r²SCAN+rVV10 predicts that BaBi2O4 in R-3m (remark: elastically unstable) has an elastic stiffness constant C11 of 108 GPa, an elastic stiffness constant C12 of 97.7 GPa, an elastic stiffness constant C13 of 28.4 GPa, an elastic stiffness constant C33 of 59.3 GPa, an elastic stiffness constant C44 of 1.0 GPa and an elastic stiffness constant C14 of -3.1 GPa. r²SCAN gives La2Pt3 in Fdd2 an absorption cross section per unit volume of a small sphere in water from 400 to 700 nm of 14 μm²/μm³ and an absorption cross section per unit volume of a small sphere in water from 700 to 1350 nm of 5.1 μm²/μm³. r²SCAN+rVV10 predicts that C16H8Br6IS12 in P-1 has a N(E_F) with SOC of 0.11 per eV per atom. r²SCAN+rVV10 gives Ba5GaI5 in C2/m a 5p-projected electron count per I site in the occupied bands of 5.7 and an I 5p-band center vs. E_F (occupied states) of -4.90 eV. r²SCAN gives NiIrZnGa in F-43m a mean net atomic charge of Ni from Bader analysis of -0.02 e, a mean net atomic charge of Ir from Bader analysis of -1.13 e, a mean net atomic charge of Zn from Bader analysis of 0.50 e and a mean net atomic charge of Ga from Bader analysis of 0.65 e. r²SCAN predicts that Pd8SnTe2 in C2/m has a mean atomic volume of 17.2 A^3/atom. r²SCAN gives Mg3Ru3Ga2B in P-62m a wavelength of the reflectance dip of 440 nm and a reflectance at the dip of 43 %. r²SCAN+U predicts that Mg2VF6 in P42/mnm has a linear pressure coefficient of E_g of 17.3 meV/GPa, a calculated V(dE_g/dV) of -1.82 eV, a calculated volume deformation potential of the minimum direct band gap of -1.82 eV, a volume scaling exponent of the magnetic moment of 0.01 and an inverse volume compressibility of 105 GPa. r²SCAN gives Sc4Ni2PtZn in R-3m a formation enthalpy of -0.67 eV atom⁻¹. r²SCAN predicts that V11Al in Immm has a magnetic moment of 0.00 Bohr magnetons per atom. r²SCAN predicts that Mg6CuIn3 in P21/m has a formation enthalpy of -0.04 eV atom⁻¹. r²SCAN shifted to the HSE06 gap + SOC predicts that CsBiGeCl6 in P312 has a refractive index at 589 nm (E ⊥ c) of 1.99 and a n (E ∥ c, λ = 589 nm) of 1.96. HSE06 predicts that CsRe(H3PO4)(HPO4)2 in P-1 has a calculated band gap E_g of 3.34 eV. r²SCAN predicts that V4CrMn5 in P4/mmm has a real part of the dielectric function at 633 nm of 3.1 and an imaginary permittivity ε″ at 633 nm of 18. r²SCAN predicts that Ca2CoNi3Ge4 in P-4m2 has a mean atomic volume of 16.1 A^3/atom. r²SCAN predicts that Sc3InO in Pm-3m has a mean atomic volume of 17.4 A^3/atom. r²SCAN+U shifted to the HSE06 gap predicts that Sr2YbMoO6 in P21/c has a calculated excess of the optical onset over the energy gap of 0.12 eV, a photon energy hν at the 10 per micron onset of direct absorption of 1.45 eV, a direct-transition absorption coefficient α(589 nm) of 1.8 per μm and an ideal solar cell efficiency for a 0.5 μm thick absorber with direct absorption only of 25.6 %. r²SCAN predicts that Ti2NbAl in Cmcm has an average Bader volume of Ti of 12.6 Å3, an average Bader volume of Nb of 22.0 Å3 and an average Bader volume of Al of 19.9 Å3. HSE06 gives Ba2Cu3F10 in C2/m a calculated band gap E_g of 3.55 eV. r²SCAN predicts that Li2CdSiO4 in Pmn21 has an elastic stiffness constant C44 of 29.8 GPa, an elastic stiffness constant C55 of 49.3 GPa and an elastic stiffness constant C66 of 52.1 GPa. r²SCAN+rVV10 predicts that C12H10Br2N2Zn in P-1 has an electron effective mass at 9° from the b axis of 2.3 m₀, an effective mass of electrons at an angle of 15° to the normal of the (100) plane of 5.2 m₀ and an electron m* at 23° relative to [10−1] of 8.6 m₀. r²SCAN gives the 151Eu Mössbauer spectrum of EuAm3V4O16 in P-4m2 a Eu Mössbauer shift δ (w.r.t. EuF3) of -3.2 mm/s. r²SCAN+U predicts that KNiCl3 in P63cm has a valence-band separation E_v1 − E_v2 within the VBM spin channel of 0.00 eV. r²SCAN predicts that Hf2TiAlC in P4/mmm has an absorption cross section per unit volume of a small sphere in water from 400 to 700 nm of 8.1 μm²/μm³ and an absorption cross section per unit volume of a small sphere in water from 700 to 1350 nm of 5.7 μm²/μm³.